Computed values

We ran DFT-PBE on a (100) thin film of WP (tungsten monophosphide) (about 11 Å thick, with N for the outermost P) and found that its near-Fermi-level density of states (DOS, window half-width ≈ 0.2 eV) is 0.601 states/eV per atom. When Ga substituting for Si in Si₂N₂O (disilicon dinitride oxide) in Cmc2₁ (1 in 12) is calculated with DFT-PBE, the substitutional energy is 4.1 eV. We ran DFT-PBE on a (100)-oriented surface of lanthanum rhodium silicide LaRhSi₃ in I4mm (6.4 Å film) and found that its WF is 3.9 eV. We ran DFT-PBEsol on ordered InSb₀.₂₅P₀.₂₅As₀.₅ in Pm and found that its crystallographic density D_x is 5.443 g cm⁻³, its average nearest-neighbor distance is 2.621 Å, its average distance from P to its 4 nearest neighbors is 2.593 Å and its average distance from Sb to its 4 nearest neighbors is 2.759 Å. When the (10-10) surface of hcp Al in P63/mmc (4.9 Å film) is calculated with DFT-PBEsol, the WF is 4.2 eV. When Al (phase not stated) is measured, the work function is 4.2 eV (value at 0 K). We ran DFT-PBE on Mg substituting for Ga in zinc-blende gallium(III) antimonide (1 in 16) (remark: doubtful) and found that its substitutional energy is 0.2 eV. When Si₂CGe in P3m1 is calculated with DFT-PBE, the cell volume per atom is 15 Å³/atom. When the Li-Cd-Ga compound LiCdGa₂ in P2/m is calculated with DFT-PBEsol, the near-Fermi-level density of states (DOS, window half-width ≈ 0.4 eV) is 0.328 states/eV per atom.